Formula	Case	Functional	Remark	Result
amorphous InGaZnO4	interstitial H (charge 0; as H on metal; nearest metals Zn at 1.7 Å, In at 1.9 Å, Ga at 2.8 Å, Zn at 2.8 Å and In at 2.9 Å)	r²SCAN	not checked against measurements; a learned potential made the glass; the structure isn't a minimum in HSE06; this form is never the stable one in HSE06	In, Ga and H hyperfine-induced ESR width (SD of the full spectrum about its centre) 15.4 mT; rms EPR linewidth ΔB_rms (whole pattern, In, Ga and H hyperfine structure, top-contributing nucleus left out) 11.1 mT; spin participation ratio (as a fraction of a cell of about 170 atoms) 0.068
amorphous SiO2 (densified)	one CO2 molecule, energetically preferred site in one glass model, centered 2.53 Å from the nearest atom of the unperturbed network, closest approach C–O at 2.66 Å	r2SCAN+rVV10	not checked against measurements; the glass is a bond-switching model	insertion energy (from the gas phase, negative when bound) -0.24 eV; E_sol(with ZPE) − E_sol(without ZPE) 0.04 eV